Computed values

Task: estimate the CCSD(T)//ωB97X-D3(BJ) result for the Ga⁻ + AsH₃ channel in DEA to Ga(AsH₃) in the gas phase (remark: not checked against measurements; an atom's spin-orbit lowering may be too small).
Answer: thermochemical threshold energy at 0 K -0.15 eV

Task: estimate the ωB97M-V//ωB97X-D3(BJ) result for ion-pair production in the gas phase (e + HfCl₃(NH₃) → NH₃⁺ + HfCl₃⁻ + e) (remark: not checked against measurements).
Answer: thermochemical threshold energy at 0 K 9.81 eV

Q: What does B2GP-PLYP-D3(BJ)//ωB97X-D3(BJ) give for the gas-phase dissociative electron attachment e⁻ + NHSiMe3 → (CH3)2SiNH⁻ + CH3 (parent molecule: trimethylsilylaminyl radical) (remark: not checked against measurements)?
A: The thermochemical threshold energy at 0 K is 1.67 eV.

Task: estimate the PBE0-D3(BJ)//ωB97X-D3(BJ) result for the Ni⁻ + C₂H₄ channel in DEA to Ni(C₂H₄) in the gas phase (remark: not checked against measurements).
Answer: thermochemical threshold energy at 0 K 0.03 eV